surface reaction HCOOH_ads → HCOO_ads + H_ads on Ru(0001) with 5.9 × 10¹⁴ cm⁻² of preadsorbed O, supercell area of 1.02 nm²; rev-vdW-DF2 (remark: this method missed its lab check on clean surfaces' barriers; any barrier to entering the layer is left out); E$_{TS}$ relative to the gas-phase reactant -0.44 eV
surface reaction (CH3)2NNH2_ads → CH3N(CH2)NH2_ads + H_ads on Ir(111) with 2.9 × 10¹⁴ cm⁻² of preadsorbed PF3, A = 1.03 nm²; RPBE//rev-vdW-DF2 (remark: any barrier to entering the layer is left out); E$_{TS}$ relative to the gas-phase reactant 0.66 eV